First-principles data

Q: What does r2SCAN (VASP, on a learned potential's structure, cutoff ev: 450, mesh ang: 32) give for a Σ11(113) grain boundary in Cu with C in hole 1 and C in hole 3, in a 3-fold cell?
A: The segregation energy per defect is -0.67 eV and the boundary energy is -0.31 J/m².

Task: estimate the r2SCAN (our DFT code, on a learned potential's structure, coarse mesh) result for the W Σ9(114) grain boundary with O at interstitial site 1 (2× supercell).
Answer: segregation energy per defect -2.57 eV and boundary energy 1.73 J/m²

Q: What does r2SCAN give for a (20-21) grain boundary in Ru with C for its roomy atom?
A: The segregation energy per defect is 1.12 eV, the boundary energy is 1.76 J/m², the excess volume is 0.736 Å and the specific resistance is 0.828 fΩ m².

Q: What does r2SCAN give for the C-decorated Σ11(332) boundary in Mo (interstitial position 1)?
A: The segregation energy per defect is -2.21 eV, the boundary energy is 0.42 J/m², the excess volume is 0.407 Å and the specific resistance is 0.981 fΩ m².

Task: estimate the r2SCAN (VASP, on a learned potential's structure, cutoff ev: 450, mesh ang: 32, semicore: True) result for a Σ9(114) boundary in molybdenum with oxygen segregated to interstitial site 2.
Answer: segregation energy per defect -1.81 eV

Task: estimate the r2SCAN (our DFT code, on a learned potential's structure, mesh ang: 32) result for the Mo Σ17(530) GB (form 2, loose-site vacancy + tight-site vacancy).
Answer: segregation energy per defect -3.20 eV and boundary energy 2.084 J/m²

Q: What does r2SCAN give for a Σ7(123) grain boundary in Ir with S for its tight atom?
A: The segregation energy per defect is -0.19 eV, the boundary energy is 1.41 J/m² and the excess volume is 0.914 Å.

Task: estimate the r2SCAN (VASP, on a learned potential's structure, cutoff ev: 450, mesh ang: 32, semicore: True) result for the Ru (10-11) grain boundary with O segregated to interstitial sites 1 and 2.
Answer: segregation energy per defect -1.98 eV and boundary energy -4.21 J/m²

Q: What does r2SCAN (our DFT code, on a learned potential's structure, coarse mesh) give for the S-doped Ru (11-23) GB (interstitial site 2)?
A: The segregation energy per defect is -2.36 eV.

Task: estimate the PET-MAD (a learned potential) result for a 3-fold supercell of the tungsten Σ3(112) grain boundary with fluorine and silicon at interstitial positions 1 and 3, respectively, and sulfur replacing the compressed host atom.
Answer: segregation energy per defect -0.49 eV and excess volume 1.04 Å

Q: What does r2SCAN (our DFT code, on a learned potential's structure, mesh ang: 32) give for a Σ11(113) grain boundary in Ir with H in hole 1?
A: The segregation energy per defect is -0.39 eV and the boundary energy is 0.0900 J/m².

Q: What does r2SCAN give for the Σ13(510) boundary of Mo with S occupying interstitial position 1?
A: The segregation energy per defect is -3.07 eV, the boundary energy is 0.0100 J/m², the excess volume is 0.561 Å and the specific resistance is 0.975 fΩ m².

Task: estimate the LDA (VASP, on a learned potential's structure) result for the Mo Σ13(510) GB with co-segregated interstitial S (site 1) and interstitial O (site 2).
Answer: segregation energy per defect -2.54 eV

Task: estimate the r2SCAN (VASP, on a learned potential's structure, cutoff ev: 450, mesh ang: 32) result for a Σ11(113) grain boundary in Cu with S for its tight atom.
Answer: segregation energy per defect -0.24 eV

Task: estimate the r2SCAN (VASP, on a learned potential's structure, cutoff ev: 450, mesh ang: 32) result for the Cu Σ5(310) grain boundary (structure 2) with C at interstitial site 2 and S substituted at the tight site.
Answer: segregation energy per defect -0.6 eV and boundary energy 0.35 J/m²

Q: What does r2SCAN (our DFT code, on a learned potential's structure, grain ang: 15, mesh ang: 50, relaxed ang: 10) give for a Σ3(111) grain boundary in Cu with O for its tight atom, in a 7-fold cell?
A: The segregation energy per defect is 0.22 eV and the boundary energy is 0.12 J/m².

Q: What does r2SCAN give for the Mo Σ3(111) grain boundary with N substituted at the loose site (2× supercell)?
A: The segregation energy per defect is -1.43 eV, the boundary energy is 1.39 J/m² and the excess volume is 0.472 Å.

Q: What does r2SCAN (our DFT code, on a learned potential's structure, mesh ang: 45) give for Cu Σ5(310) GB + S_i (site 1) + O_Cu (loose site)?
A: The segregation energy per defect is -1.06 eV and the boundary energy is -0.72 J/m².

Task: estimate the PET-MAD (a learned potential) result for a Σ13(134) grain boundary in Mo with O in hole 3 and C for its roomy atom and its tight atom taken out.
Answer: segregation energy per defect -1.02 eV, boundary energy 1.47 J/m² and excess volume 1.44 Å

Task: estimate the PET-MAD (a learned potential) result for a Σ11(113) grain boundary in iridium with phosphorus replacing the host atom at the most spacious site.
Answer: segregation energy per defect -0.94 eV, boundary energy -0.77 J/m² and excess volume 1.28 Å

Task: estimate the r2SCAN result for a (11-23) grain boundary in ruthenium with sulfur filling interstices 1 and 2, the host atom at the open site removed and the one at the crowded site replaced by carbon.
Answer: segregation energy per defect -1.65 eV, boundary energy -0.33 J/m², excess volume 1.78 Å and specific resistance 1.076 fΩ m²

Q: What does r2SCAN give for a Σ17(223) GB in Co with N occupying interstitial position 1?
A: The segregation energy per defect is -0.6 eV, the boundary energy is 0.72 J/m², the excess volume is 0.211 Å and the specific resistance is 0.928 fΩ m².

Q: What does r2SCAN (our DFT code, on a learned potential's structure, mesh ang: 11.9) give for a Σ13(134) grain boundary in Rh with S in hole 3?
A: The segregation energy per defect is -2.71 eV.

Q: What does r2SCAN give for a Σ7 twist (0001) grain boundary in Ru with O in hole 1 and S for its roomy atom?
A: The segregation energy per defect is -1.67 eV, the boundary energy is -0.0200 J/m², the excess volume is 0.476 Å and the specific resistance is 0.704 fΩ m².